Calculated properties

CsHgSmTe3 [Cmcm] by r2SCAN+rVV10 => mean electron mass 0.33 electron masses
BeGeMgO4 [I-4] by r2SCAN meta-GGA => mean electron mass 0.43 electron masses
BaCuSbSe3 [Pbam] by r2SCAN+rVV10 => mean electron mass 0.45 electron masses
I6MnPu [P-31m] by r2SCAN+U+rVV10 => mean electron mass 17.00 electron masses